LAK ΔSCF on r2SCAN geometries predicts that an O atom (of a hydroxyl; neighbours Ga at 1.91 Å (which has 4 O), Zn at 2.01 Å (4 O), In at 2.41 Å (6 O); H at 0.996 Å; 1.0 Å from the defect) at interstitial H (charge +1; as a hydroxyl; nearest metals Zn at 2.4 Å, Ga at 2.5 Å, Ga at 2.5 Å, In at 2.6 Å and In at 3.0 Å) in amorphous InGaZnO4 of low density (5.53 g/cm³) (remark: a learned potential made the glass; without the cell's charged background, about 0.2 eV higher per unit of positive charge) has an O 1s core-level shift (CLS) from the mean O binding energy in the pristine film of 1.98 eV.